Simulation summary

1. gas-phase reaction SiF3Cl → SiF3 + Cl: PBE0-D3(BJ) enthalpy of bond dissociation at 298 K 478.7 kJ mol⁻¹, ΔrS(298 K, 1 bar) 141 J/(mol K)
2. gas-phase reaction Mn(allyl)2 → Mn(allyl) + allyl: CCSD(T)//PBE0-D3(BJ) (remark: not checked against measurements; a ground state's spin is unsure; a large T1 diagnostic; the program warned about an electronic state) enthalpy of bond dissociation at 298 K 217.4 kJ mol⁻¹
3. clean (0001) surface of ruthenium, tetrakis(ethylmethylamido)hafnium adsorbed on a full inhibitor layer of butanethiol (bound by BuSH → C4H9S* + ½ H2; 5.7 per nm²), less one molecule per cell,, 1.57 nm² cell: rev-vdW-DF2//r²SCAN+rVV10 (remark: not checked against measurements) energy change on adsorption of the intact molecule (negative if bound) -0.63 eV
4. GaAs (F-43m) with Si on 3.12% of the As sites (6.9×10²⁰ cm⁻³), periodic array of neutral dopants, at the undoped r2SCAN lattice, no spin-orbit coupling: HSE06 on r²SCAN geometries (remark: this method missed its lab check) increase in the optical absorption threshold energy 0.398 eV, optical effective mass of the valence-band holes 0.398 mₑ, bare plasma energy 1.54 eV
5. amorphous HfO2 surface with OH at an areal density of 6.7 nm⁻², intact adsorbed AlEt3, coverage 0.84 per nm²: r²SCAN on r²SCAN+rVV10 geometries (remark: one small patch, and a learned potential made the glass) ΔE_vac (adsorbate-covered minus adsorbate-free surface) 0.67 eV
6. reduced-density amorphous InGaZnO4 (ρ = 5.24 g cm⁻³), O atom (bonded to 1 Ga and 2 Zn; 3.54 Å from the defect) at interstitial H (charge +1; as a hydroxyl; nearest metals Ga at 2.4 Å, Ga at 2.5 Å, Zn at 2.9 Å, Zn at 3.1 Å and Ga at 3.2 Å): HSE06 on r²SCAN geometries (remark: such values missed their lab check; a learned potential made the glass) ¹⁷O QCC (C_Q) -5.01 MHz
7. scandium trialuminide (#221), migration of the S interstitial, under 1 bar each of H2S and H2, as if the solution stayed dilute and no compound formed: PBEsol + harmonic transition-state theory on rescaled r²SCAN geometries and vibrations (remark: not checked against measurements) log₁₀ of the permeability Φ (atoms m⁻¹ s⁻¹) at 100 °C -19.2, log₁₀ of the permeability Φ (atoms m⁻¹ s⁻¹) at 400 °C -1.8, log₁₀ of the permeability Φ (atoms m⁻¹ s⁻¹) at 800 °C 6.4
8. cubic boron monoarsenide (#216), point defect P(i), charge -1, no free-carrier scattering, 1e20 defects/cm³: PBEsol (partly with r²SCAN force constants) + T-matrix and Boltzmann transport (remark: the same calculation in r2SCAN missed its lab check on dopants that give free carriers; from a small supercell, whose images affect the defect strongly) average rate of phonon scattering by defects at 1.5 THz 0.57 ns⁻¹, average rate of phonon scattering by defects at 2 THz 2.3 ns⁻¹, average rate of phonon scattering by defects at 3 THz 34 ns⁻¹, average rate of phonon scattering by defects at 4 THz 110 ns⁻¹, average rate of phonon scattering by defects at 6 THz 80 ns⁻¹, average rate of phonon scattering by defects at 8 THz 75 ns⁻¹
9. the gas-phase dissociative electron attachment e⁻ + SFCl → SF + Cl⁻: B2GP-PLYP-D3(BJ)//ωB97X-D3(BJ) (remark: not checked against measurements) thermodynamic threshold (T = 0 K) -0.84 eV
10. H diffusion along the Σ3(111)[1-10] symmetric tilt GB in bcc Mo: r2SCAN (remark: this method missed its lab check) sum of migration energy along [1-10] and any defect formation energy 0.58 eV, sum of migration energy along [11-2] and any defect formation energy 0.59 eV, minimum activation energy over directions, referenced to bulk diffusion 0.41 eV, ΔQ + E_seg for the direction of lowest activation energy, with ΔQ = Qgb − Q_bulk -0.52 eV
11. CH2FCHF + H⁻ channel of DEA to gaseous CH2FCH2F, parent molecule: 1,2-difluoroethane: PBE0-D3(BJ)//ωB97X-D3(BJ) (remark: not checked against measurements) thermodynamic threshold (T = 0 K) 3.43 eV
12. the gas-phase dissociative electron attachment e⁻ + SiMe3(NEt2) → SiMe3⁻ + NEt2: PBE0-D3(BJ)//ωB97X-D3(BJ) (remark: not checked against measurements) thermodynamic threshold (T = 0 K) 3.08 eV
13. a-SiO2 slab with 4.1 surface OH per nm², pentakis(dimethylamido)tantalum adsorbed on a full inhibitor layer of bis(dimethylamino)dimethylsilane (bound by SiMe2(NMe2)2 + H* → SiC4H12N* + C2H7N; 2.1 per nm²), less one molecule per cell,, 1.45 nm² cell: transition-state theory on optB88-vdW//r²SCAN+rVV10 (remark: not checked against measurements; one patch of a glass that a learned potential made; the reference layer relaxed to a lower form; the slab has a lower form; with estimated vibrations) Arrhenius activation energy of molecular desorption at 250 °C 1.09 eV, common logarithm of k_des in s⁻¹ for the molecularly adsorbed species leaving intact at 150 °C 6.6, common logarithm of k_des in s⁻¹ for the molecularly adsorbed species leaving intact at 250 °C 9.1, common logarithm of k_des in s⁻¹ for the molecularly adsorbed species leaving intact at 350 °C 10.8
14. gas-phase dissociative ionization e⁻ + SiF3(OEt) → SiF3 + OEt⁺ (rearranged) + 2 e⁻: r²SCAN-D4//ωB97X-D3(BJ) (remark: not checked against measurements) thermodynamic threshold (T = 0 K) 11.48 eV
15. atomic H adsorbed on GaN(10-10), with one OH on each top Ga and one H on each top N, coverage 1.01 per nm²: r²SCAN+rVV10 (remark: a self-trapped state could be lower; the gap nearly closes, so it's sensitive to the cell and method) shortest bond length between an H atom of the adsorbate and an O atom of the surface 0.97 Å
16. the gas-phase ion-pair formation e⁻ + GeO(OH)2 → GeO(OH)⁺ + OH⁻ + e⁻: r²SCAN-D4//ωB97X-D3(BJ) (remark: not checked against measurements) thermodynamic threshold (T = 0 K) 11.55 eV
17. amorphous Si3N4 with 4.3 NH2 and 4.3 NH per nm², reaction [C3H4F3S]* + MoO2Cl2 → Cl* + [C3H4F3S]MoO2Cl at a full inhibitor layer of CF3C2H4SH (bound by CF3C2H4SH + NH2* → C3H4SF3* + NH3; 3.4 per nm²), less one molecule per cell,, 1.16 nm² cell: r²SCAN+rVV10 (remark: an unconfirmed saddle; one patch of a glass that a learned potential made; the reference layer relaxed to a lower form; the slab has a lower form) Bader charge on the reacting Si atom in the transition state 3.06 e, Bader charge on the reacting S atom in the transition state -0.54 e, Bader charge on the reacting Mo atom in the transition state 2.46 e, Bader charge on the reacting Cl atom in the transition state -0.73 e
18. tin-doped InP (F-43m) with a dopant concentration of 7.3×10²⁰ atoms/cm³ (3.7% of the indium replaced), periodic array of neutral dopants, at the undoped r2SCAN+rVV10 lattice, no spin-orbit coupling: HSE06 on r²SCAN geometries (remark: this method missed its lab check) theoretical band gap change of the undoped host at the same electron concentration in a jellium background -0.043 eV
19. rutile titanium(IV) oxide (#136), point defect Fe(Ti), charge -2, spin 2, about D2h symmetry, nucleus: O with 2 Ti at 1.88 Å and 1 Fe at 2.04 Å, 2.04 Å from the atom with the most spin, mean of 2 alike: HSE06 integrated p spin density inside the atomic PAW sphere 0.013 electrons
20. third transition state in the aqueous cleavage of the Al-O bond of [Al(OH)3-OSi(OH)3]⁻ (a cluster model of a silicate of Al) by H2O2 (keeping its O-O bond), 3 further explicit waters, etchant at 1 mol/L, a path on which the metal first binds the new group; at this point: Al-O breaks: B3LYP-D4/C-PCM Al(central)–O(leaving) bond length 2.523 Å, magnitude of the imaginary vibrational frequency 77 cm⁻¹
21. bare C54-TiSi2(001), tricarbonyl(trimethylenemethane)ruthenium adsorbed on a full inhibitor layer of acetylacetone (enol) (bound by Hacac → C5H7O2* + H*; 2.6 per nm²), 1.57 nm² cell: r²SCAN+rVV10 (remark: the slab has a lower form) nearest-neighbor distance from the molecule's C to inhibitor H 2.64 Å, Ru height of the precursor above the pristine layer's top heavy atom 2.0 Å, sum of the Bader net atomic charges over the adsorbed molecule -0.04 e
22. glassy AlN, reaction Al-N + NH3 → Al-NH2 + H-N of one molecule with one Al-N bond, at one 1.9 Å bond picked as typical, with the attacked Al bonded to 4 N, and the leaving N to 4 Al at angles of 112°, 116° and 121° to the bond: PBE0-D3(BJ) on r²SCAN+rVV10 geometries (remark: barely checked against measurements; a learned potential made the glass; other bonds change too; probably about 0.2 eV too low, to judge by coupled cluster on molecules; the search is unsure in glasses with a metal; the attacked bond doesn't fully break) TS energy (relative to the isolated molecule and bare glass) 3.83 eV
23. amorphous In-Ga-Zn oxide (In:Ga:Zn = 1:3:2), In atom (bonded to 5 O; to 6 O without the defect; 2.04 Å from the defect) at an O vacancy (charge 0; the missing O was bonded to 2 In and 1 Ga; nearest metals In at 1.6 Å, Ga at 1.9 Å, In at 2.0 Å, Ga at 3.2 Å and Ga at 3.2 Å): LAK on r²SCAN geometries (remark: such values missed their lab check, which had only other elements; a learned potential made the glass; the sign means little, as η is near 1) QCC C_Q for In-115 142 MHz
24. Sc,Ta-codoped polar orthorhombic HfO2 (Pca2₁) with 6.25% Sc and 6.25% Ta on the cation sites, stress-free, one quasi-random Hf28Sc2Ta2O64 cell: r2SCAN (remark: not checked against measurements) a-axis lattice constant 5.239 Å, lattice parameter b 5.018 Å, cell length c 5.051 Å